Simulation summary

Crystal & Symmetry & Case & Method & Atomic volume [Å^3/atom] \\
\hline
Pb₃CdS₄ & Pmmm, orthorhombic & +2% equibiaxial strain in (001) & revPBE & 27 \\